monoclinic hafnium(IV) oxide, In_Hf-Si_Hf pair, lowest-energy configuration for each charge state by HSE06 (remark: not checked against measurements) -> lowest of the three principal elastic dipole components, charge -1, Fermi level pinned to the VBM (positive = lattice dilation) -13.8 eV, P_2 (principal elastic dipole components ordered P_1 ≤ P_2 ≤ P_3, positive = expansive), q = -1, E_F = E_VBM 5.9 eV, largest principal value of the elastic dipole tensor in charge state -1 with the Fermi level at the VBM (positive for lattice expansion) 12.2 eV
B4 zinc monoxide, point defect Rh_Zn, lowest-energy configuration for each charge state by HSE06 (remark: not checked against measurements) -> lowest of the three principal elastic dipole components, charge +2, Fermi level pinned to the VBM (positive = lattice dilation) 5.5 eV, P_2 (principal elastic dipole components ordered P_1 ≤ P_2 ≤ P_3, positive = expansive), q = +2, E_F = E_VBM 8.8 eV, largest principal value of the elastic dipole tensor in charge state +2 with the Fermi level at the VBM (positive for lattice expansion) 14.1 eV
hcp titanium, Pt_Ti-V_Ti pair, at the global minimum of its migration energy profile by PBEsol (remark: a rival form or path lies close; this method missed its lab check) -> minimum principal component of the elastic dipole tensor (positive = expansive) -11.8 eV, second-largest principal component of the elastic dipole tensor (positive if the defect expands the lattice) -9.1 eV, maximum eigenvalue of the elastic dipole tensor P_ij (positive = expansive) -4.6 eV
ordered Hf0.5Zr0.5O2 (space group Pc, no. 7), Al_Hf-La_Hf pair, ordered phase of the alloy, minimum-energy defect configuration at each q by r2SCAN (remark: not checked against measurements) -> lowest of the three principal elastic dipole components, charge -2, Fermi level pinned to the VBM (positive = lattice dilation) 4.0 eV, P_2 (principal elastic dipole components ordered P_1 ≤ P_2 ≤ P_3, positive = expansive), q = -2, E_F = E_VBM 14.4 eV, largest principal value of the elastic dipole tensor in charge state -2 with the Fermi level at the VBM (positive for lattice expansion) 23.1 eV
quartz (silicon(IV) oxide) (space group P3_221, no. 154), V_Si-H_i pair, lowest-energy configuration for each charge state by DD-r²SCAN (remark: depends on the cell's size; not checked against measurements) -> lowest of the three principal elastic dipole components, charge -1, Fermi level pinned to the VBM (positive = lattice dilation) -26.1 eV, P_2 (principal elastic dipole components ordered P_1 ≤ P_2 ≤ P_3, positive = expansive), q = -1, E_F = E_VBM -6.6 eV, largest principal value of the elastic dipole tensor in charge state -1 with the Fermi level at the VBM (positive for lattice expansion) 4.2 eV
CuAu-type In0.5Ga0.5As, point defect Fe_Ga, ordered phase of the alloy, minimum-energy defect configuration at each q by HSE06 (remark: not checked against measurements) -> minimum principal component of the elastic dipole tensor for q = 0 (positive = expansive) -0.9 eV, middle principal value of the elastic dipole tensor P_ij at q = 0 (positive = expands the crystal) -0.1 eV, P_1 in the 0 charge state (elastic dipole principal values ordered P_1 ≥ P_2 ≥ P_3, positive for dilatation of the crystal) -0.1 eV
diamond cubic elemental silicon (space group Fd-3m, no. 227), Au_Si-Sb_Si pair, lowest-energy configuration for each charge state by r2SCAN (remark: the spin is unsure) -> lowest of the three principal elastic dipole components, charge +1, Fermi level pinned to the VBM (positive = lattice dilation) 1.8 eV, P_2 (principal elastic dipole components ordered P_1 ≤ P_2 ≤ P_3, positive = expansive), q = +1, E_F = E_VBM 9.1 eV, largest principal value of the elastic dipole tensor in charge state +1 with the Fermi level at the VBM (positive for lattice expansion) 16.5 eV
2H-aluminium nitride, Zn_Al-Zn_Al pair, lowest-energy configuration for each charge state by HSE06 (remark: the spin is unsure; not checked against measurements) -> lowest of the three principal elastic dipole components, charge +1, Fermi level pinned to the VBM (positive = lattice dilation) 5.7 eV, P_2 (principal elastic dipole components ordered P_1 ≤ P_2 ≤ P_3, positive = expansive), q = +1, E_F = E_VBM 11.8 eV, largest principal value of the elastic dipole tensor in charge state +1 with the Fermi level at the VBM (positive for lattice expansion) 14.3 eV